magnesium cyanamide in R-3m, Zr-on-Mg substitution, 1-in-16 replacement
functional: HSE06+SOC
calculated maximum gap around the Fermi energy: 3.448 eV
calculated HOMO-LUMO energy gap ΔEHL: 1.475 eV
total spin magnetic moment of the cell: 1.996 μB
maximum spin magnetic moment on a single atom: 1.124 μB
maximum absolute m_orb over all atomic sites: 0.045 μB

W2PtPd3 in Pmm2
functional: DFT (PBEsol)
lowest q = 0 optical phonon frequency ν_opt (minus sign if imaginary): 79.62 cm⁻¹

CaRhNiSi₂ in I-4m2
functional: DFT (PBEsol)
DOS within ~0.2 eV of EF: 0.563 states/eV per atom
Hill-averaged shear modulus GH: 62.64 GPa
Hill-averaged Young's modulus: 160.9 GPa
elastic stiffness c11: 188.9 GPa
elastic stiffness c12: 74.12 GPa
elastic stiffness c13: 99.78 GPa

FeAgO4 in I41/a
functional: r2SCAN meta-GGA
DOS within ~0.4 eV of EF: 0.498 states/eV per atom

lead monoxide in P6₃mc, two-dimensional crystal, 4 ML
functional: HSE06 hybrid DFT
calculated band gap Eg: 2.42 eV
observed: bulk PbO (phase not stated): band gap = 2.76 eV

HfTi₄MoN₆ in C2/m
functional: PET-OMat-S (machine-learned potential)
lowest q = 0 optical phonon frequency ν_opt (minus sign if imaginary): 77.21 cm⁻¹

K₂LiRhF₆ in Fm-3m
functional: SevenNet-0 (machine-learned potential)
Hill-averaged shear modulus GH: 16.04 GPa
Hill-averaged Young's modulus: 43.35 GPa
elastic stiffness c11: 58.29 GPa
elastic stiffness c12: 43.64 GPa
elastic stiffness c44: 26.92 GPa
Poisson's ratio νH in the Hill approximation: 0.351

Nb₄Ir₄Ga₂BiSb in I-4
functional: HSE06 hybrid DFT
ΔEf: -0.67 eV per atom

Sc3Au2Ga4 in C2/m, (001) surface, 7.3 Å film
functional: SG4
remark: doubtful: it includes the strain energy of another functional's geometry
surface energy σ: 1.26 J m⁻²

Ta₂AlC in R3m, neutral H interstitial, 28 atoms per supercell, pure elements as reference
functional: mBEEF
remark: doubtful: it includes the strain energy of another functional's geometry
defect formation energy: 0.26 eV

Zr₄FeCo in I422, Hf-on-Zr substitution, 1-in-16 replacement
functional: HSE06 hybrid DFT
DOS within ~0.4 eV of EF: 0.619 states/eV per atom

LaPdCuSn2 in P21/m, (010) surface, 11.1 Å film
functional: r2SCAN meta-GGA
average nearest-neighbor distance ⟨dNN⟩: 2.745 Å
vertical distance between the film's topmost and bottommost nuclei: 9.529 Å
closest atom–atom distance: 2.545 Å

orthorhombic mercury(II) oxide
functional: HSE06+D3(BJ)
threshold energy for strong absorption (10 per micrometer): 3.564 eV
optical reflectivity at a wavelength of 589 nm: 17.52 %
real part of the complex refractive index at 589 nm: 2.440
k (589 nm): 0.000
real part of the complex refractive index at 193 nm: 2.178
k (193 nm): 1.341
observed: refractive index = 2.5 (montroydite, at 589 nm)

ilmenite-type ZnSiO3 in R-3, In substituting for Zn, 1 in 8
functional: WC
remark: doubtful
total spin magnetic moment of the cell: 0.407 μB
maximum spin magnetic moment on a single atom: 0.092 μB

Y₂RuNiGa₄ in Amm2, neutral antisite Ru on the Ni sublattice, supercell of 32 atoms
functional: r2SCAN meta-GGA
DOS within ~0.4 eV of EF: 0.607 states/eV per atom

Cs₂TaBr₄I₂ in I4/mmm
functional: r2SCAN+SOC
average volume per atom: 38.8 Å³ per atom